Calculated properties

We ran r2SCAN with HSE06 band edges on Si on V's site in Sr2V2O7 in C2/m (remark: further charges may be stable) and found that its emission width at 300 K (electron capture at charge 0) is 0.61 eV.